Calculations on Na2LiSbSe4 (I-4) with SevenNet-l3i5 (machine-learned potential) yield a cell volume per atom of 28.1 Å^3/atom.

Calculations on Ba1 Bi2 O7 Sc2 (R32, no. 155) with r2SCAN yield a cell volume per atom of 20.3 Å^3/atom.

Calculations on C1 V2 (P3̄m1, no. 164) with HSE06 yield a c13 of 121.8 GPa, a c33 of 527.8 GPa, a c44 of 47.78 GPa, a Voigt-Reuss-Hill Poisson ratio ν_VRH of 0.362, a polycrystalline P-wave velocity of 7.845 km s⁻¹ and a S-wave velocity of the polycrystalline material of 3.648 km s⁻¹.

With r2SCAN+SOC, we obtain for La2 O5 Si1 (C2/c, no. 15) a harmonic average of the effective mass of holes over crystal directions of 2.172 m0.

Calculations on α-Bi (-1.5% uniaxial strain along [11-20]) with PBEsol yield a strain-induced change in total energy of 1.305 meV atom⁻¹ and a uniaxial normal stress (compression negative) of -0.763 GPa.

Calculations on Pb3 S2 Se2 Sn1 (Pmm2, no. 25) with PET-OMAD-S (machine-learned potential) yield an E_f of -0.51 eV/atom.

Calculations on As2 Cd1 (I4₁22, no. 98) with PBEsol yield a cell volume per atom of 24.7 Å^3/atom.

With TASK, we obtain for Ge1 Pb2 Si1 Sr2 (Imma, no. 74) an electronic density of states near the Fermi level (within about 0.4 eV) of 0.489 states/eV per atom.

Calculations on C₉H₁₀P₂ (P2₁, no. 4) with optB88-vdW (remark: doubtful: it includes the strain energy of another functional's geometry) yield an E_f of 0.07 eV/atom.

With PET-OMAD-S (machine-learned potential), we obtain for Mg4 Sc1 Se5 (I4/mmm, no. 139) a cell volume per atom of 20.2 Å^3/atom.

With MACE-MPA-0 (machine-learned potential), we obtain for B2 Ce1 Ti2 (I4/mmm, no. 139) (remark: without LO-TO splitting) a highest optical phonon frequency at Γ of 667 cm^-1.

With PBEsol, we obtain for Co4 Ni1 Pd3 (Pm, no. 6) an E_f of 0.06 eV/atom.

Calculations on Mo2WPd3AlGe2 (Pm) (on the lattice of Mo2WCo3AlGe2) with HSE06 yield an electronic density of states near the Fermi level (within about 0.2 eV) of 0.409 states/eV per atom.

With rMS-RPBEl, we obtain for P1 S2 Sc3 (C2/c, no. 15) (remark: doubtful: it includes the strain energy of another functional's geometry) an E_f of -1.77 eV/atom.

With HLE16, we obtain for CuMnPO5 (P-1) a largest local spin magnetic moment μ_spin of 4.076 μB.

Calculations on Cu3 Ge4 O12 Sr1 (Im3̄, no. 204) with MACE-MPA-0 (machine-learned potential) yield a cell volume per atom of 10.1 Å^3/atom.

Calculations on Ge1 Mg2 O6 Si1 (Cc, no. 9) (-1.2% uniaxial strain along [001]) with MACE-MPA-0 (machine-learned potential) yield a cell volume per atom of 10.9 Å^3/atom.

With PET-OMat-S (machine-learned potential), we obtain for Au2 Ca1 Sn2 Sr1 (P3̄m1, no. 164) a cell volume per atom of 26.0 Å^3/atom.

With N12-SX, we obtain for As2 Be2 Ge2 P1 Sb1 (C2, no. 5) a computed energy band gap of 1.03 eV.

With GAM, we obtain for Ga1 I4 In2 Rb1 (P2/m, no. 10) a cell volume per atom of 48.1 Å^3/atom.

With HSE06+BSE, we obtain for Li1 O4 Rb1 W1 (P31c, no. 159) a binding energy of the first direct exciton of 2.514 eV, a lowest bright exciton energy of 4.027 eV and a n(589 nm) with excitonic effects of 1.696.

Calculations on Cs1 O6 S1 W1 (P312, no. 149) with PBEsol yield an electronic density of states near the Fermi level (within about 0.2 eV) of 0.217 states/eV per atom.

With PBEsol, we obtain for La2Ni4Sb2CN (C2/m) (+0.75% uniaxial strain along [010]) an electronic density of states near the Fermi level (within about 0.2 eV) of 0.749 states/eV per atom, a strain-induced change in total energy of 0.318 meV atom⁻¹ and a uniaxial normal stress (compression negative) of 0.806 GPa.

With r2SCAN, we obtain for Al4BSb5 (I-4m2) an E_f of -0.03 eV/atom.